First-principles data

* amorphous phase of ZrSiO₄, one Kr atom, at one cell's bottleneck, in a ring of 1 Zr, 6 Si and 7 O atoms, centred 1.67 Å from the nearest atom of the undisturbed glass, closest contact Kr to O 2.67 Å, at the transition state: r2SCAN+rVV10 (remark: a learned potential made the glass) guest harm. vib. freq. (highest, glass fixed) 230 cm-1, 2nd highest guest harmonic frequency in the frozen-host approximation 170 cm-1
* hydroxylated α-cristobalite SiO₂(101) (single silanols, 4.9 OH/nm²), reaction Si-O-H* + GaMe3 → Si-O-GaMe2* + CH4 (next cycle's ligand exchange; following O-H* + SiCl4 → O-SiCl3* + HCl and then O-SiCl3* + H2O → O-SiCl2(OH)* + HCl and then O-SiCl2(OH)* + H2O → O-SiCl(OH)2* + HCl and then O-SiCl(OH)2* + H2O → O-Si(OH)3* + HCl; the grafted Si is bonded to one O of the surface), 1.63 nm² cell: r2SCAN+rVV10 energy of the slab's highest occupied state with respect to vacuum after reaction and desorption of any gaseous byproduct -6.90 eV, vacuum-aligned lowest empty level of the slab after reaction and purge of any gaseous product -1.60 eV, change in slab dipole per cell along the outward normal from before to after the step, once any volatile product has left -0.16 e Å